r²SCAN + SOC predicts that Mo3Ni2N [P4132] (r²SCAN geometry) has a Sharvin conductance per unit area through the (001) plane of 0.189 ×10¹⁵ S/m², a Sharvin conductance per unit area through the (110) plane of 0.174 ×10¹⁵ S/m² and a Sharvin conductance per unit area through the (111) plane of 0.182 ×10¹⁵ S/m².

ωB97M-V//ωB97X-D3(BJ) predicts that the removal of one hydrogen atom from an isolated FeH(CO)3 molecule to leave Fe(CO)3 (remark: not checked against measurements) has a bond dissociation energy at 0 K of 2.66 eV.

HSE06 predicts that W in an interstitial position in hafnon (hafnium silicate) has a nearest-neighbour W–O distance, charge state -1 of 2.14 Å, a nearest-neighbour W–O distance, charge state -2 of 2.16 Å and a nearest-neighbour W–O distance, charge state -4 of 2.17 Å.

ωB97M-V//ωB97X-D3(BJ) predicts that gaseous In(O)Me (name: methyloxoindium) has an energy change of the cation on relaxation from the neutral geometry of -0.25 eV.